First-principles data

Experimentally, CdGeP2 (I-42d) has a band gap of 1.8 eV. Calculations on chalcopyrite cadmium germanium diphosphide (I-42d) with HSE06 yield a theoretical smallest direct gap of 1.668 eV.